Simulation summary

Compound; Theory; Remark; Reaction energy (each species adsorbed separately) [eV]
H-transfer step from adsorbed CH2NH to the Mo(321) surface, CH2NH* → CHNH* + H*; r²SCAN+rVV10//rev-vdW-DF2; not checked against measurements; -0.55
H-transfer step from adsorbed CH3CH2CH2CH2 to the Ru(10-11) surface, CH3CH2CH2CH2* → CH3CH2CH2CH* + H*; rev-vdW-DF2; not checked against measurements; -0.43